First-principles data

When the Zr vacancy on the Si/Zr-terminated (111) surface of CrB-type ZrSi (ideal bulk truncation, energetically most favorable termination) is calculated with r2SCAN (remark: not checked against measurements; the path runs obliquely to this direction), the ν0 across [1-10] from the Vineyard formula is 9.6 THz and the magnitude of the imaginary frequency at the saddle point, across [1-10] is 2.5 THz.
We ran RPBE//rev-vdW-DF2 on AlCl* on Ru(0001) (lateral cell area: 1.02 nm²) (remark: not checked against measurements; lies above a mixture of thinner and denser layers in rev-vdW-DF2) and found that its E_ads per adsorbate at 2.9 nm⁻² (average, negative = bound) is -2.68 eV, its E_ads per adsorbate at 3.9 nm⁻² (average, negative = bound) is -2.66 eV and its E_ads per adsorbate at 5.9 nm⁻² (average, negative = bound) is -2.72 eV.
When C2H6 adsorbed on hydroxylated α-Al2O3(0001) with 15.3 × 10¹⁴ bridging OH per cm² (0.73 intact molecules per nm²) is calculated with r²SCAN+rVV10, the min. nonbonded d(H···O), H in adsorbate, O in surface is 2.55 Å, the maximum change in C–H bond length upon adsorption is 0.004 Å and the maximum change in C–C bond length upon adsorption is 0.002 Å.
We ran BEEF-vdW on rescaled rev-vdW-DF2 geometries on substitutional Ti at the Mo site 4.6 Å below the Si-terminated (10-11) surface of hexagonal MoSi2 (remark: the same calculation in rev-vdW-DF2 missed its lab check on pure metals) and found that its energy to replace one molybdenum atom with titanium using the elemental solids as reservoirs is -0.24 eV.
When C on the Al site (CAl) in AlN (aluminum nitride) (1×10²⁰ cm⁻³ neutral defects, each with 1 unpaired electron and carbon relaxed off-center) is calculated with PBEsol (partly with r²SCAN force constants) + T-matrix and Boltzmann transport (remark: the same calculation in r2SCAN missed its lab check; leaves out scattering by the defect's spin or reorientation), the mean phonon scattering rate at 2 THz due solely to defect-induced IFC changes is 0.34 ns⁻¹, the mean phonon scattering rate at 3 THz due solely to defect-induced IFC changes is 1.9 ns⁻¹, the mean phonon scattering rate at 4 THz due solely to defect-induced IFC changes is 8.9 ns⁻¹, the mean phonon scattering rate at 6 THz due solely to defect-induced IFC changes is 83 ns⁻¹, the mean phonon scattering rate at 8 THz due solely to defect-induced IFC changes is 100 ns⁻¹ and the mean phonon scattering rate at 12 THz due solely to defect-induced IFC changes is 92 ns⁻¹.
When the initial uptake of MoCl5 with no inhibitor on Si(100)-(2×1), with one H on each dimer atom versus amorphous SiO2 with 4.1 OH per nm² (precursor at 10 Pa) is calculated with transition-state theory on r²SCAN+rVV10 (no better than guessing on published processes) (remark: this method missed its lab check on sticking probabilities; first steps on ideal surfaces, not a film's selectivity; one patch of a glass that a learned potential made; the slab has a lower form; this approach missed its lab check on selectivity; uptake on SiO2 may be too low), the log10 of the uptake rate on hydrogen-terminated silicon relative to SiO2 at 250 °C is -3.8, the log10 of the uptake rate on hydrogen-terminated silicon relative to SiO2 at 400 °C is -2.9 and the log10 of the uptake rate on hydrogen-terminated silicon relative to SiO2 at 550 °C is -2.3.
We ran LDA on the 8-formula-unit SrTiO3 perovskite supercell with 1 Ta substituted for Ti and 1 N for O (zero-stress geometry in P1, lowest-energy atomic arrangement found, axes chosen so that apc ≤ bpc ≤ cpc) (remark: the same calculation in PBEsol on the r2SCAN+rVV10 structure missed its lab check) and found that its ε∞ along a is 6.25, its clamped-ion permittivity along the b axis is 6.25 and its electronic (ion-clamped) permittivity along c is 6.67.
We ran PBEsol on r²SCAN+rVV10 geometries on rock-salt MgO with 8 Ca for Mg in 16 formula units (one quasi-random cell, stress-free, space group P1, pseudocubic axes a ≤ b ≤ c) (remark: this method missed its lab check) and found that its ε∞ along a is 3.65, its clamped-ion permittivity along the b axis is 3.66 and its electronic (ion-clamped) permittivity along c is 3.66.
We ran rev-vdW-DF2 on the decomposition of adsorbed Mo(NH)(PF3) to adsorbed Mo(NH) and PF3 over the Mo/N-terminated (001) surface of β-Mo2N (remark: this method missed its lab check; an earlier saddle may be higher; no saddle was found on the path; further bonds break past the saddle) and found that its maximum energy along the proposed reaction path, relative to the adsorbed reactant is 0.63 eV.
We ran CCSD(T)-corrected RPA+rSE//r²SCAN+rVV10 on SiMe3(NMe2) adsorbed on Si(100)-(2×1), with one Cl on each dimer atom (coverage 0.85 per nm², intact) (remark: not checked against measurements) and found that its E_ads (negative for stable adsorption) is -0.49 eV.
When Ti_ad on free-standing ML 2H-MoS2 at 4% tensile biaxial strain is calculated with HSE06 (remark: not checked against measurements), the charge-neutral formation energy, hcp Ti reference is 1.35 eV.
When (001) cleavage of NbAl3 (niobium trialuminide) [I4/mmm, #139] (D022 structure, cut between atomic planes 2.14 Å apart, with Al outermost on one side and Nb and Al on the other) is calculated with r2SCAN, the broken-bond density is 54.5 per nm² and the longitudinal elastic constant normal to the plane is 293 GPa.